Calculated properties

We ran r2SCAN+D3 on La2TeI2 (space group R-3m, no. 166) and found that its ΔH_f is -1.7 eV per atom.
When AlOCl (space group P42/nmc, no. 137) is calculated with r2SCAN, the magnetic moment is 0.0 Bohr magnetons per atom.
When Au4TeI2 (space group C2/m) is calculated with r2SCAN+D4, the atomic volume is 31 Å³ per atom.
We ran r2SCAN+D4 on C2H2N3Cl (space group Cmc21, no. 36) and found that its ΔH_f is 0.2 eV per atom.
We ran r2SCAN on Fe9Rh3Ir4 (space group Pm-3m, no. 221) and found that its atomic volume is 13 Å³ per atom.
We ran r2SCAN on LuRu2In (space group Fm-3m, no. 225) and found that its ΔH_f is -0.2 eV per atom.
We ran rev-vdW-DF2 on CuBr2 (space group C2/c, no. 15) and found that its ΔH_f is -0.2 eV per atom. When CuBr2 (C2/m) is measured, the formation enthalpy is -33.8 kcal/mol (298 K).
We ran r2SCAN+U+rVV10 on K2MoCl6 (space group I4/m, no. 87) and found that its highest magnetic moment on any atom is 1.44 μ_B, its magnetic polarization J is 0.00 T and its lowest energy among non-FM spin configurations, referenced to FM is -3 meV per magnetic atom.